First-principles data

InGaZnO4 with an amorphous structure, Zn atom (bonded to 4 O; 3.95 Å from the defect) at interstitial H (charge +1; as a hydroxyl; nearest metals Ga at 2.4 Å, In at 2.6 Å, Ga at 2.8 Å, Ga at 2.9 Å and Zn at 3.0 Å) by HSE06 on r²SCAN geometries (remark: such values missed their lab check; a learned potential made the glass; includes a lasting rearrangement of the glass) → ⁶⁷Zn C_Q -23.4 MHz